Calculated properties

At the r2SCAN level, a substitutional antimony impurity at the tin site (SbSn) (site 2 of 3) in MgLa2Sn8 (space group Cmmm, no. 65) (1 in 24) shows a substitution energy E_sub of -0.24 eV.
At the PBEsol level, AgNi2Pd2Sn (space group Imm2, no. 44) shows a D(E) averaged from about 0.4 eV below to about 0.4 eV above EF of 0.968 states/eV per atom.
At the LDA level, HfScZnAl3 (space group R3m, no. 160) shows a D(E) averaged from about 0.4 eV below to about 0.4 eV above EF of 0.624 states/eV per atom and a formation energy referenced to the R-3m phases of Sc2ZnAl3 and Hf2ZnAl3 of 20.35 meV/atom.
According to r2SCAN+SOC, a neutral vacancy on the platinum sublattice (VPt) (site 3 of 4) in TiPt9Cu2 (space group P4/mmm, no. 123) (48-atom cell) has a D(E) averaged from about 0.4 eV below to about 0.4 eV above EF of 0.834 states/eV per atom.
At the r2SCAN level, the (11-20) face of Ti2Ta2Ru3Cu (space group R3m, no. 160) (8.7 Å film) shows a D(E) averaged from about 0.2 eV below to about 0.2 eV above EF of 0.664 states/eV per atom.
At the rMS-RPBEl level, a neutral vacancy on the germanium sublattice (VGe) (site 2 of 2) in Sr2AuGe3 (space group Fmmm, no. 69) (24-atom cell) shows a D(E) averaged from about 0.4 eV below to about 0.4 eV above EF of 0.330 states/eV per atom.
According to OFR2, TiSi (space group C2/c) has a D(E) averaged from about 0.4 eV below to about 0.4 eV above EF of 0.459 states/eV per atom.
According to HISS, BaScAuS3 (space group P2_1/m, no. 11) has a me* of 0.53 m0.
At the HSE06 level, the (100) face of PdGa3 (space group Cmcm, no. 63) (8.5 Å film) shows a calculated energy band gap of 0.00 eV.
At the r2SCAN level, a substitutional indium impurity at the germanium site (InGe) in SrSnGeO5 (space group C2/c, no. 15) (1 in 4) shows a substitution energy E_sub of 3.48 eV.
At the AM05 level, the (110) face of Sc2RuIn (space group P4/mmm, no. 123) (9.2 Å film) shows a D(E) averaged from about 0.2 eV below to about 0.2 eV above EF of 0.786 states/eV per atom.
According to PBEsol, Ca2Ni3P4 (space group P-4m2) has a D(E) averaged from about 0.4 eV below to about 0.4 eV above EF of 0.484 states/eV per atom.